First-principles data

vdW-DF-C09 run on monoclinic PSbSnZn in No. 9 finished: calculated band gap = 0.2 eV
r2SCAN+D3(BJ) run on TaWS3Se in Cm finished: calculated band gap = 0.0 eV
HSE06 run on monoclinic Ge4SiSn (010) in No. 8, 8.2 Å film with H-terminated surfaces finished: calculated band gap = 1.7 eV
HSE06 run on monoclinic C2CsN5 in No. 15 (remark: doubtful: it relaxed to a cell whose proportions differ from the given one's by over 8%) finished: calculated band gap = 5.9 eV
LDA run on trigonal AgIr2Mg6 (11-20) in No. 164, t_film = 6.8 Å finished: calculated band gap = 0.0 eV
HSE06 run on Ga-III in I4/mmm, (001) surface, 11.2 Å film finished: calculated band gap = 0.0 eV [lab value: bulk Ga (phase not stated): band gap = 0 eV (a metal, no gap)]
HSE06 run on orthorhombic InO4W in No. 65 finished: calculated band gap = 0.0 eV
TM run on Pd7GaAs2 in I4/mmm, (100) surface, 7.9 Å film finished: calculated band gap = 0.0 eV
HSE06 run on tetragonal Cs4O4Rh (100) in No. 87, t_film = 17.2 Å (remark: not the ground state) finished: calculated band gap = 1.8 eV
HSE06 run on Cu2SiTe3 in Cc, (010) surface, 12.5 Å film finished: calculated band gap = 0.5 eV
HSE06 run on tetragonal CaGaPt2Sn (100) in No. 129, t_film = 8.5 Å finished: calculated band gap = 0.0 eV
HSE06 run on La2Al2Ge in Cmcm finished: calculated band gap = 0.0 eV
HSEsol run on tetragonal Bi2CoTi4 (101) in No. 140, t_film = 6.5 Å finished: calculated band gap = 0.0 eV
PBEsol run on Ag5Al in Cmmm, (010) surface, 18.1 Å film finished: calculated band gap = 0.0 eV
HSE06 run on orthorhombic Cu5IrZr6 (010) in No. 65, t_film = 13.6 Å finished: calculated band gap = 0.0 eV
PBEsol run on trigonal As3Ga4In2Sb3 in No. 157 finished: calculated band gap = 0.0 eV
PBEsol run on ScInMnMoO6 in R3 finished: calculated band gap = 0.0 eV
HISS run on orthorhombic ordered Sc0.5In0.5N (010) in No. 26, t_film = 18.3 Å finished: calculated band gap = 2.7 eV
optB88-vdW run on triclinic Mo3Nb3W2 in No. 2 finished: calculated band gap = 0.0 eV
HISS run on orthorhombic F3Li2Rb (100) in No. 71, t_film = 5.8 Å finished: calculated band gap = 8.3 eV
HSE06 run on 2H delafossite cuprous aluminate (10-10), t_film = 12.3 Å finished: calculated band gap = 2.9 eV
HSE06 run on BaZnO2 in Pnma, (100) surface, 6.0 Å film finished: calculated band gap = 2.6 eV
HISS run on tetragonal GeNi3 (100) in No. 139, t_film = 7.2 Å finished: calculated band gap = 0.0 eV
PBEsol run on orthorhombic B2MoNi (001) in No. 62, t_film = 4.5 Å finished: calculated band gap = 0.0 eV